Crystal  Symmetry  Case  Method  Remark  Result
the reaction Ni(CH2CHCH2)(Cp)* → Ni(cyclo[CCHCHCHCH])(CH2CHCH2)* + H* on Si-terminated NiSi2(111) precovered with 15.6 Ni per nm²  -  1.15 nm² cell  r2SCAN+rVV10//rev-vdW-DF2  the same calculation in rev-vdW-DF2 missed its lab check on clean surfaces' barriers  transition-state energy relative to the adsorbed reactant 1.04 eV; Ea,app (from the gas-phase reactant) -1.78 eV
Cl at the symmetric (10-13)[1-210] tilt GB in Ru (hcp)  -  substituted for Ru, areal solute concentration 4.5 atoms/nm²  r2SCAN  -  shortest Cl-Ru contact 2.35 Å; min. Cl-Cl interatomic distance, d_min 2.70 Å; Bader charge on the chlorine solute -0.52 e; solute-induced expansion normal to the boundary (relative to the clean boundary) 0.01 Å
monoclinic HfO2  P2_1/c, monoclinic  aluminum replacing hafnium adjacent to aluminum replacing hafnium (AlHf–AlHf), charge -1, spin 1/2, about C1 symmetry, nucleus: Hf with 7 O at 2.03 to 2.32 Å, 4.81 Å from the atom with the most spin  DD-PBE0 on HSE06 geometries  this charge is never the stable one  spin-up minus spin-down electron count in the atom's Voronoi cell 0.000 electrons
amorphous 2:1:3 indium-gallium-zinc oxide  -  O atom (bonded to 1 Ga and 2 Zn; 1.62 Å from the defect) at interstitial H (charge +1; as a hydroxyl; nearest metals Ga at 2.2 Å, Zn at 2.4 Å, Zn at 2.6 Å, Ga at 2.9 Å and In at 2.9 Å)  r2SCAN  not checked against measurements; a learned potential made the glass; without the cell's charged background, about 0.2 eV higher per unit of positive charge; with the core hole its sign may differ  initial-state contribution to the O 1s binding energy shift from the average over O atoms in the defect-free film 0.19 eV; O 1s binding energy shift in the initial-state approximation, relative to the same atom without the defect 0.42 eV
β-Ga2O3:V (C2/m) with [V] = 3.2×10²¹ cm⁻³ (8.33% of the Ga sites)  -  dopants: neutral and periodic, site neighbors: 6 O, lattice: undoped r2SCAN, SOC: off  HSE06 on r2SCAN geometries  not checked against measurements  V character of the CBM 1.6 %; exchange splitting of the conduction band minimum (minority minus majority spin) 0.020 eV
clean rutile SnO2(110)  -  ordered monolayer of the thiol C12H23F3S (R-SH → RS* + H*, R = 12,12,12-trifluorododecyl, H* on a surface anion), Γ = 4.66 molecules nm⁻², 2/cell  BEEF-vdW on rev-vdW-DF2 geometries  not checked against measurements; sensitive to the slab's thickness  average reaction energy per adsorbate (uncoated surface and gas as reference, negative = favourable) -1.44 eV
rutile GeO2  P4_2/mnm, tetragonal  nitrogen replacing oxygen adjacent to nitrogen replacing oxygen (NO–NO), charge -1, spin 1/2, about C1 symmetry, nucleus: Ge with 2 N at 1.83 to 1.91 Å and 4 O at 1.89 to 2.00 Å, 1.91 Å from the atom with the most spin  DD-PBE0 on HSE06 geometries  the isotropic part lacks core polarization  isotropic ⁷³Ge hyperfine constant 16.6 MHz; ⁷³Ge axial hyperfine parameter b (defined by A∥ = a + 2b) 0.45 MHz
solid Al2Ni(acac)4(OiPr)4  -  molecular crystal, space group Ccce, 2 formula units per primitive cell  PBE0-D4//rev-vdW-DF2  the same calculation in rev-vdW-DF2 missed its lab check on differences between like compounds  sublimation energy at 0 K without ZPE 162.3 kJ/mol; ΔH_subl at T = 298 K 160.1 kJ/mol; D4 dispersion contribution to the static sublimation energy 198.5 kJ/mol
MgZn3Se4  P-43m  Ti on Mg's site, an ordered alloy, with the pure elements as reservoirs  rev-vdW-DF2 with HSE06 band edges  not checked against measurements  defect formation enthalpy with the Fermi energy at midgap 1.15 eV; favored charge state for the Fermi level at the gap center 1 e
Ge  -  substitutional carbon adjacent to substitutional tin (CGe–SnGe), at the measured lattice, charge 0, C3v symmetry, local vibrational mode: the highest of 2, 2-fold degenerate  PBEsol  -  vibrational wavenumber in the harmonic approximation using a cell with 64 sites and a single k point 536 cm⁻¹
α-cristobalite SiO2(101) at a hydroxyl coverage of 4.9 nm⁻² (one OH per silanol Si)  -  reaction O-H* + BF3 → O-BF2* + HF (first ligand exchange), computational cell spanning 1.63 nm^2  transition-state theory on HSE06-D3(BJ)//r2SCAN+rVV10 with a ωB97M-V cluster correction  r2SCAN+rVV10 missed its lab check on barriers  log10 of the first-order rate constant in s⁻¹ for barrier crossing from the adsorbed state at 300 °C 6.1; log10 of the first-order rate constant in s⁻¹ for barrier crossing from the adsorbed state at 400 °C 6.9
GaN (wurtzite), Mg content 16.7% and Sn content 16.7% of cation sites  -  zero stress, single Ga32Mg8Sn8N48 SQS, homogeneous polarization switching via the nonpolar h-BN-like phase  r2SCAN+rVV10  -  VTS per cation 23.41 Å³; transition-state c/a ratio 1.364; calculated energy band gap (at the transition state) 0.97 eV
the fifth transition state in the aqueous cleavage of the Si-Ge bond of SiF3-Ge(GeH3)3 (a cluster model of SiGe) by OH⁻  -  3 further explicit waters, etchant at 1 mol/L, associative path; at this point: H transfer  B3LYP-D4/C-PCM  -  interatomic distance r(Si-Ge) for the bond to the departing group 4.943 Å; unsigned wavenumber of the imaginary mode 1275 cm⁻¹
amorphous oxide of Ga and Zn in the atomic ratio 5:1  -  O atom (neighbours Ga at 1.80 Å (which has 4 O), Ga at 1.83 Å (4 O), Zn at 2.03 Å (5 O)), pristine, quenched model 7  LAK ΔSCF on r2SCAN geometries  not checked against measurements; a learned potential made the glass  O 1s XPS binding energy shift vs. the mean over O atoms in the defect-free film -0.46 eV
amorphous oxide of In and Zn in the atomic ratio 5:1  -  O atom (bonded to 4 In; 3.35 Å from the defect) at an O vacancy (charge 0; the missing O was bonded to 3 In; nearest metals In at 1.8 Å, In at 1.9 Å, In at 2.4 Å, Zn at 3.0 Å and In at 3.8 Å)  r2SCAN  not checked against measurements; a learned potential made the glass; with the core hole its sign may differ  initial-state contribution to the O 1s binding energy shift from the average over O atoms in the defect-free film 0.23 eV; O 1s binding energy shift in the initial-state approximation, relative to the same atom without the defect -0.13 eV
hexagonal La2O3  P-3m1  Ge on La's site next to interstitial H, charge +1, spin 1/2, about Cs symmetry, nucleus: O with 1 H at 0.98 Å and 5 La at 2.58 to 2.85 Å, 3.28 Å from the atom with the most spin  HSE06  this charge is never the stable one  oxygen-17 hyperfine interaction tensor eigenvalue closest to zero -11.0 MHz; ¹⁷O HFC principal value Aii (second largest in magnitude) -11.1 MHz; ¹⁷O principal hyperfine coupling constant (largest in magnitude) -22.3 MHz; core-polarization contribution to the ¹⁷O isotropic hyperfine coupling constant 2.71 MHz